Computed values

## O monovacancy near the interface of Al<sub>2</sub>O<sub>3</sub>-capped, In-terminated InP(001), 0.7 Å into the amorphous Al2O3 from interface 2, the lower cation-terminated (001) face of InP against Al2O3, at a site bonded to 2 Al + 1 In
HSE06 results
remark: one site in one model
net spin polarization N↑ − N↓ in charge state +1: 1 μB
shortest distance between neighboring atoms across the vacancy, Al-In, charge state +1: 3.10 Å
largest Hirshfeld atomic magnetic moment, on Al, in charge state +1: 0.28 μB

## interstitial C near the interface of amorphous Al2O3 on amorphous InGaZn4O7, 1.3 Å into the amorphous Al2O3 from interface 2, bonded to 2 O + 1 Zn at charge +2, bonded to 1 Al + 1 In + 2 O at charge 0
HSE06 results
remark: one site in one model
net spin polarization N↑ − N↓ in charge state +1: 1 μB
shortest bond length of the C atom, to O, charge state +1: 1.359 Å
q<sub>IAO</sub>(C), charge state +1: 0.04 e
largest Hirshfeld atomic magnetic moment, on C, in charge state +1: 0.45 μB

## interstitial H near the interface of pseudomorphic Al0.5Ga0.5N on GaN(0001), 2.6 Å into the Al0.5Ga0.5N from interface 2, the N face, (000-1), of GaN against Al0.5Ga0.5N, bonded to 1 Ga + 1 N at charge +1, bonded to 1 Al + 2 Ga at charge -1
HSE06 results
remark: one site in one model
net spin polarization N↑ − N↓ in charge state 0: 1 μB
q<sub>IAO</sub>(H), charge state 0: 0.04 e
largest Hirshfeld atomic magnetic moment, on H, in charge state 0: 0.36 μB

## Ga-site Si in free-standing GaTe single layer
HSE06 results
remark: such sites, shapes and spins missed their lab check
total magnetic moment (spin only) in charge state -1: 0.0 μB
d(Si–Ga) to the nearest neighbour at q = -1: 2.45 Å
Bader charge on Si (q = -1): 0.35 e

## interstitial H near the interface of Si3N4 on Si(111), 4.1 Å into the Si from interface 2, bonded to 2 Si at charge +1, bonded to 1 Si at charge -1
HSE06 results
remark: one site in one model; its depth differs with its charge
net spin polarization N↑ − N↓ in charge state -1: 0.00 μB
shortest bond length of the H atom, to Si, charge state -1: 1.745 Å
q<sub>IAO</sub>(H), charge state -1: -0.25 e

## near-interface V_O–H defect in an a-HfO<sub>2</sub>/ML WS<sub>2</sub> stack, 1.1 Å from interface 1 on the amorphous HfO<sub>2</sub> side
HSE06+D3(BJ) results
remark: one site in one model; the passivant doesn't stay bonded at the defect
net spin polarization N↑ − N↓ in charge state +2: 1 μB
shortest bond length of the H atom, to O, charge state +2: 0.971 Å
q<sub>IAO</sub>(H), charge state +2: 0.37 e
largest Hirshfeld atomic magnetic moment, on Hf, in charge state +2: 0.38 μB

## single oxygen vacancy near the interface between (100)-oriented orthorhombic Hf<sub>0.5</sub>Zr<sub>0.5</sub>O<sub>2</sub> and the amorphous Al<sub>2</sub>O<sub>3</sub> beneath it, 2.1 Å from interface 1 on the o-Hf<sub>0.5</sub>Zr<sub>0.5</sub>O<sub>2</sub> side, site with 2 Hf and 1 Zr neighbours
HSE06 results
remark: one site in one model
net spin polarization N↑ − N↓ in charge state -1: 1 μB
shortest distance between neighboring atoms across the vacancy, Zr-Hf, charge state -1: 3.45 Å
largest Hirshfeld atomic magnetic moment, on Zr, in charge state -1: 0.37 μB

## Ga vacancy with added H near the interface of Al<sub>2</sub>O<sub>3</sub> on GaN(0001), 0.8 Å inside GaN from interface 1, Al<sub>2</sub>O<sub>3</sub>/GaN on the (0001) Ga face
HSE06 results
remark: one site in one model
net spin polarization N↑ − N↓ in charge state +1: 1 μB
shortest bond length of the H atom, to N, charge state +1: 1.045 Å
q<sub>IAO</sub>(H), charge state +1: 0.29 e
largest Hirshfeld atomic magnetic moment, on N, in charge state +1: 0.68 μB

## extra O atom at an interstitial site near the amorphous Al<sub>2</sub>O<sub>3</sub>/amorphous InGaZnO<sub>4</sub> interface, 6.0 Å from interface 2 on the amorphous InGaZnO<sub>4</sub> side, 2 O neighbours at q = +2, 1 Ga, 3 In and 1 Zn neighbours at q = -2
HSE06 results
remark: one site in one model; the defect moves or rebonds away from this site
net spin polarization N↑ − N↓ in charge state 0: 0.00 μB
shortest bond length of the O atom, to Ga, charge state 0: 1.807 Å
q<sub>IAO</sub>(O), charge state 0: -0.81 e

## H_i near the interfaces of the Hf<sub>0.5</sub>Zr<sub>0.5</sub>O<sub>2</sub>/SiO<sub>2</sub>/Si(001) stack, 0.7 Å into amorphous SiO<sub>2</sub> from interface 2 = first SiO<sub>2</sub>/Hf<sub>0.5</sub>Zr<sub>0.5</sub>O<sub>2</sub> boundary, +1 state bonded to 1 O, -1 state bonded to 1 Hf
HSE06 results
remark: one site in one model
net spin polarization N↑ − N↓ in charge state +1: 0.00 μB
shortest bond length of the H atom, to O, charge state +1: 0.961 Å
q<sub>IAO</sub>(H), charge state +1: 0.44 e

## an As vacancy near the interface of Al2O3 on Ga-terminated GaAs(001), 1.7 Å into the GaAs from interface 1, the upper cation-terminated (001) face of GaAs against Al2O3, at a site bonded to 4 Ga
HSE06 results
remark: one site in one model; the defect moves or rebonds away from this site
net spin polarization N↑ − N↓ in charge state +3: 0.00 μB
shortest Ga···Ga separation across the vacancy, charge state +3: 2.41 Å

## near-interfacial V_O defect containing 2 added F atoms, a-La<sub>2</sub>O<sub>3</sub> on a-SiO<sub>2</sub>, 1.8 Å from interface 1 on the amorphous La<sub>2</sub>O<sub>3</sub> side
HSE06 results
remark: one site in one model
net spin polarization N↑ − N↓ in charge state +1: 1 μB
largest Hirshfeld atomic magnetic moment, on O, in charge state +1: 0.83 μB

## one Cl atom on free-standing monolayer 1H-WS2 with two S vacancies, one in each face and as close as they can be, at the transition state for passing through
r2SCAN+rVV10 results
remark: bonds of the sheet break open
total spin moment M<sub>s</sub>: 1 μB
magnitude of the strongest oppositely oriented atomic moment, PAW-sphere integration: 0.47 μB
largest absolute atomic moment inside the PAW augmentation sphere: 0.60 μB

## O vacancy with added Cl near the interface of orthorhombic HfO<sub>2</sub>(100) on amorphous SiO<sub>2</sub>, offset 0.3 Å from interface no. 1 toward the interior of the orthorhombic HfO<sub>2</sub>
HSE06 results
remark: one site in one model
net spin polarization N↑ − N↓ in charge state +1: 0.00 μB
shortest bond length of the Cl atom, to Hf, charge state +1: 2.491 Å
q<sub>IAO</sub>(Cl), charge state +1: -0.24 e

## substitutional Si on the C site near the interface of SiO<sub>2</sub> on the polar faces of 4H-SiC, model 3, z = 3.0 Å on the 4H-SiC side of interface 2 (C-face (000-1) 4H-SiC against SiO<sub>2</sub>), bonded to 4 Si atoms
HSE06 results
remark: one site in one model
net spin polarization N↑ − N↓ in charge state 0: 0.00 μB
shortest bond length of the Si atom, to C, charge state 0: 1.920 Å
q<sub>IAO</sub>(Si), charge state 0: 0.04 e

## Ru on N's site in free-standing monolayer h-BN
HSE06 results
remark: such sites, shapes and spins missed their lab check
total magnetic moment (spin only) in charge state -1: 0.0 μB
d(Ru–B) to the nearest neighbour at q = -1: 1.93 Å
Bader charge on Ru (q = -1): -0.78 e